When Mg6Ir2Zn (P42/mnm) is calculated with r2SCAN, the field gradient Vzz (Ir) is -5.39 ×10²¹ V/m², the field gradient's asymmetry (Ir) is 0.66, the quadrupole coupling size (Ir) is 106 MHz and the highest NQR line (Ir) is 57.0 MHz.

We ran r2SCAN on GeHf$_2$Ir$_5$ (Pbam, No. 55) and found that its field gradient Vzz (Hf) is -7.17 ×10²¹ V/m², its quadrupole coupling size (Hf) is 584 MHz and its highest NQR line (Hf) is 125 MHz.

When MgIr2Al2 (P4/mbm) is calculated with r2SCAN, the field gradient Vzz (Ir) is -25.5 ×10²¹ V/m² and the field gradient's asymmetry (Ir) is 0.62.

When IrMoNi (P2$_1$/m, No. 11) is calculated with r2SCAN, the field gradient Vzz (Ir) is -7.68 ×10²¹ V/m², the field gradient's asymmetry (Ir) is 0.65, the quadrupole coupling size (Ir) is 151 MHz and the highest NQR line (Ir) is 80.9 MHz.

We ran r2SCAN on AuBa$_2$Pd (P4/mmm, No. 123) and found that its field gradient Vzz (Au) is 4.06 ×10²¹ V/m², its field gradient's asymmetry (Au) is 0.00, its quadrupole coupling size (Au) is 53.6 MHz and its highest NQR line (Au) is 26.8 MHz.

We ran r2SCAN on Y3Rh2IrIn3 (P-62m) and found that its field gradient Vzz (Ir) is 15.7 ×10²¹ V/m² and its field gradient's asymmetry (Ir) is 0.00.

We ran r²SCAN+U+rVV10 on Co$_3$O$_8$Te (C2/m, No. 12) and found that its field gradient Vzz (Te) is 12.3 ×10²¹ V/m² and its field gradient's asymmetry (Te) is 0.40.

When Pt2InGa (P21/m) is calculated with r2SCAN, the field gradient Vzz (Pt) is -34.2 ×10²¹ V/m² and the field gradient's asymmetry (Pt) is 0.18.

When Hf2Ir3Si (R-3m) is calculated with r2SCAN, the field gradient Vzz (Ir) is -15.1 ×10²¹ V/m² and the field gradient's asymmetry (Ir) is 0.52.

When Au$_2$Rb$_3$Sb$_2$Tl (Pm, No. 6) is calculated with r²SCAN+rVV10, the field gradient Vzz (Au) is -47.2 ×10²¹ V/m², the field gradient's asymmetry (Au) is 0.12, the quadrupole coupling size (Au) is 624 MHz and the highest NQR line (Au) is 313 MHz.

We ran r²SCAN+rVV10 on Ag$_2$Cl$_8$OsPb (P2/m, No. 10) and found that its field gradient Vzz (Os) is 16.0 ×10²¹ V/m² and its field gradient's asymmetry (Os) is 0.79.

We ran r2SCAN on SrCa2YPt (P4/mmm) and found that its field gradient Vzz (Pt) is 30.0 ×10²¹ V/m² and its field gradient's asymmetry (Pt) is 0.00.

We ran r2SCAN on LaMg$_3$PtRh$_2$Y$_2$ (Amm2, No. 38) and found that its field gradient Vzz (Pt) is 9.88 ×10²¹ V/m² and its field gradient's asymmetry (Pt) is 0.22.

We ran r²SCAN+rVV10 on Au$_2$CaSiTe$_4$ (I222, No. 23) and found that its field gradient Vzz (Au) is -39.0 ×10²¹ V/m² and its field gradient's asymmetry (Au) is 0.06.

We ran r2SCAN on AuCu$_2$Ti$_2$Zn$_2$ (R-3m, No. 166) and found that its field gradient Vzz (Au) is 2.17 ×10²¹ V/m², its field gradient's asymmetry (Au) is 0.42, its quadrupole coupling size (Au) is 28.8 MHz and its highest NQR line (Au) is 14.8 MHz.

When Co$_2$PtTi (P4/mmm, No. 123) is calculated with r2SCAN, the field gradient Vzz (Pt) is -13.4 ×10²¹ V/m² and the field gradient's asymmetry (Pt) is 0.00.

We ran r2SCAN on Ir3In2S2 (R-3m) and found that its field gradient Vzz (Ir) is -4.50 ×10²¹ V/m², its field gradient's asymmetry (Ir) is 0.36, its quadrupole coupling size (Ir) is 88.7 MHz and its highest NQR line (Ir) is 45.3 MHz.

We ran r2SCAN on InPt$_2$Sb (P-6m2, No. 187) and found that its field gradient Vzz (Pt) is -21.4 ×10²¹ V/m² and its field gradient's asymmetry (Pt) is 0.00.

We ran r²SCAN+rVV10 on AuBaLaTe$_3$ (Pnma, No. 62) and found that its field gradient Vzz (Au) is 43.2 ×10²¹ V/m², its field gradient's asymmetry (Au) is 0.12, its quadrupole coupling size (Au) is 572 MHz and its highest NQR line (Au) is 287 MHz.

When BaGa$_4$Ir (Pmma, No. 51) is calculated with r2SCAN, the field gradient Vzz (Ir) is 5.03 ×10²¹ V/m² and the field gradient's asymmetry (Ir) is 0.34.

We ran r2SCAN on AgAuMg$_2$ (P4/mmm, No. 123) and found that its field gradient Vzz (Au) is -2.66 ×10²¹ V/m², its field gradient's asymmetry (Au) is 0.00 and its quadrupole coupling size (Au) is 35.1 MHz.

We ran r2SCAN on IrNb$_2$Ti$_3$ (Cmmm, No. 65) and found that its field gradient Vzz (Ir) is -4.71 ×10²¹ V/m², its field gradient's asymmetry (Ir) is 0.10, its quadrupole coupling size (Ir) is 92.9 MHz and its highest NQR line (Ir) is 46.5 MHz.

When CuPt$_2$Ti (I4/mmm, No. 139) is calculated with r2SCAN, the field gradient Vzz (Pt) is 7.54 ×10²¹ V/m² and the field gradient's asymmetry (Pt) is 0.00.

When PdPtSi$_2$ (P2$_1$/m, No. 11) is calculated with r2SCAN, the field gradient Vzz (Pt) is 6.17 ×10²¹ V/m² and the field gradient's asymmetry (Pt) is 0.23.

We ran r2SCAN on NdIrSi (P213) and found that its field gradient Vzz (Ir) is 32.5 ×10²¹ V/m², its field gradient's asymmetry (Ir) is 0.00, its quadrupole coupling size (Ir) is 642 MHz and its highest NQR line (Ir) is 321 MHz.

We ran r2SCAN on Au$_2$In$_3$Sc$_3$ (P-62m, No. 189) and found that its field gradient Vzz (Au) is 7.37 ×10²¹ V/m² and its field gradient's asymmetry (Au) is 0.00.

When Ba6TeS4 (Cmcm) is calculated with r²SCAN+rVV10, the field gradient Vzz (Te) is -7.63 ×10²¹ V/m² and the field gradient's asymmetry (Te) is 0.97.

When Ba$_3$Cu$_2$HgO$_{10}$SrTl$_2$ (I4mm, No. 107) is calculated with r²SCAN+U, the field gradient Vzz (Hg) is -79.0 ×10²¹ V/m² and the field gradient's asymmetry (Hg) is 0.00.

We ran r2SCAN on Sc4Pt2CuAu (R-3m) and found that its field gradient Vzz (Au) is -1.55 ×10²¹ V/m² and its field gradient's asymmetry (Au) is 0.00.

When Al$_3$Ge$_2$IrY$_3$ (P-62m, No. 189) is calculated with r2SCAN, the field gradient Vzz (Ir) is 0.85 ×10²¹ V/m², the field gradient's asymmetry (Ir) is 0.00, the quadrupole coupling size (Ir) is 16.8 MHz and the highest NQR line (Ir) is 8.40 MHz.

When Gd$_2$O$_2$OsP$_2$Ru (P-4m2, No. 115) is calculated with r2SCAN, the field gradient Vzz (Os) is 22.9 ×10²¹ V/m², the field gradient's asymmetry (Os) is 0.00, the quadrupole coupling size (Os) is 476 MHz and the highest NQR line (Os) is 238 MHz.

When AsAuPd$_4$ (C2/m, No. 12) is calculated with r2SCAN, the field gradient Vzz (Au) is 11.0 ×10²¹ V/m², the field gradient's asymmetry (Au) is 0.79, the quadrupole coupling size (Au) is 146 MHz and the highest NQR line (Au) is 80.3 MHz.